We ran r2SCAN+rVV10 on hexagonal MgSnZr₆ [P-6m2, hexagonal] and found that its D(E) averaged from about 0.4 eV below to about 0.4 eV above E_F is 0.840 states/eV per atom.
We ran r2SCAN+D3(BJ) on Te incorporated on the As sublattice in tetragonal AsB₄P₂Sb [P-4m2, tetragonal] (1 of 8 replaced) and found that its computed widest DOS gap near the Fermi level E_F is 0.778 eV and its computed occupied-unoccupied gap is 0.000 eV.
We ran BEEF-vdW on a monoclinic In₃La₂Te₆Y(010) slab [C2/m, monoclinic] (20.0 Å slab) and found that its computed band gap is 0.60 eV.
We ran LDA on a neutral vacancy on the I sublattice (site 1 of 2) in a sheet of I₂OTa (32-atom simulation cell) (remark: doubtful) and found that its vacuum work function is 3.93 eV.